Computed values

compound; symmetry; case; method; remark; result
GaP (gallium phosphide); F-43m, No. 216; phosphorus recoil atom, 4-fold coordinated by Ga, 144 atoms in the cell, 0 K, knock-on direction ≈3° from [100] and 52° from an outward bond vector, Ga atom 4.2 Å ahead and 1.8 Å off that line; r2SCAN molecular dynamics; not checked against measurements; "excess energy of the relaxed damaged cell over the undamaged cell following a recoil of 13.1 eV 7.65 eV; excess energy of the relaxed damaged cell over the undamaged cell following a recoil of 14.3 eV 7.66 eV"
WSe2 (tungsten diselenide); -; tungsten recoil atom, 2H stacking, 6 Se nearest neighbours, 0 K, 150-atom cell with r2SCAN+rVV10 lattice parameters, initial velocity roughly 3° from [10-10], at 65° to a bond, line of flight passing 1.5 Å from the W atom 2.9 Å ahead, individual trajectory for a 29.7 eV recoil; PBEsol on r2SCAN geometries; not checked against measurements; excess energy of the relaxed damaged cell over the undamaged cell 8.72 eV
SiO2; -; recoiling Si atom, α-quartz structure, bonded to 4 O, 180-atom cell at 0 K, kicked about 3° off [10-10], 50° from pointing at a bonded neighbour, on a line that passes 1.0 Å from the O atom 4.0 Å ahead, one trajectory after a recoil of 35.7 eV; HSE06 on r2SCAN geometries; not checked against measurements; excess energy of the relaxed damaged cell over the undamaged cell 6.75 eV